Simulation summary

the Sc₄ZrRu₅(110) surface (space group P4/mmm) (9.0 Å thick) was studied in DFT (PBEsol), where its calculated band gap equals 0.00 eV.
Mg₂Cd₂S₃Se (space group Cmmm) was studied in PBEsol0, where its calculated widest gap near the Fermi level equals 1.485 eV and its calculated gap between filled and empty levels equals 1.485 eV.